r2SCAN+rVV10 predicts that a surface Si atom (bonded to 3 O, and to O of the adsorbate; 0.9 Å below the adsorbate-free surface's top heavy atom) beside reacted H2O (split into OH (on Si) and H (on O)) on dehydrated amorphous SiO₂ with strained, exposed Si sites and 1.4 free OH/nm² (adsorbate coverage of 0.69 per nm²) (remark: one small patch, and a learned potential made the glass; the surface is metastable, as it has a lower form; other products may be lower) has a smallest bonded Si–O distance of 1.63 Å, a length of the longest silicon–oxygen bond of 1.65 Å and a surface–adsorbate Si–O bond length of 1.63 Å.